Computed values

orthorhombic MgZn$_4$SeTe$_4$ (space group Imm2, #44), +2.4% strain along [001], no Poisson relaxation
functional: M06-SX
computed band gap: 2.23 eV

orthorhombic Al$_2$AsSb (space group Pmn2$_1$, #31), at 1.5 gigapascals
functional: DFT (PBEsol)
computed band gap: 0.65 eV

trigonal BaTlO$_6$I (space group P312, #149)
functional: DFT (PBEsol)
computed band gap: 1.73 eV

Mg2Sc2Cu3Zn (space group P-4m2), on the lattice of Mg2Sc2Au3Zn
functional: HSE12s
computed band gap: 0.00 eV